Simulation summary

* all-amorphous HfO2-on-InGa3Zn2O8 stack, Ga vacancy with added 2 H (charge -1; 2.9 Å into the amorphous InGa3Zn2O8 from the interface; nearest its centre are H at 1.0 Å, H at 1.1 Å and O at 1.7 Å) in a stack: PBEsol on HSE06 geometries (remark: atoms' shifts narrowly missed their lab check; one small model of the interface; includes a wider rearrangement of the stack) initial-state O 1s XPS shift produced by the defect at a single atomic site 4.1 Å from its center 0.06 eV
* a shorted capacitor of polar (Pca21) Hf0.5Zr0.5O2 (001) between V-ended VN(111) electrodes, 8 cation planes thick, ordered alloy, rock-salt VN strained to fit the film, abrupt single-domain model, polarization counted from cubic fluorite, polarized from bottom to top, with one O moved from the film's outermost layer into the electrode at the top interface, one per 79 Å², neutral cell: PBEsol on r2SCAN+rVV10 geometries (remark: the same calculation in r2SCAN+rVV10 missed its lab check; an electrode reconstructed; the vacancy moved or changed its form; the defect may be spread over several sites; includes a change in the film far from the defect) film-to-electrode O transfer energy ΔE 1.48 eV
* β-Si3N4(0001) with NH2 and NH coverages of 6.0 and 6.0 nm⁻², band of the antisymmetric C-H stretch of CH2 bonded to C and Ru (2 modes per cell) at the reacting site after the step Ru(dmbd)(CO)3 → Ru(dmbd)(CO)2* + CO (dmbd = 2,3-dimethylbutadiene), lateral cell size 1.5 nm²: PBEsol (remark: not checked against measurements; the product may have lower forms) IR intensity per cell with the field normal to the surface 2.3 km/mol
* c-Si, defect pair of a Ga substitutional and interstitial Ni (Ga_Si–Ni_i), charge -1, atom: Ni with 6 Si at 2.30 to 2.38 Å, part of the defect: PBEsol ΔSCF on r2SCAN geometries (remark: such values missed their lab check, which had only other elements; one k-point can split like atoms by about 0.3 eV) Ni 2p core-level shift with respect to the nickel interstitial in the 0 charge state -0.38 eV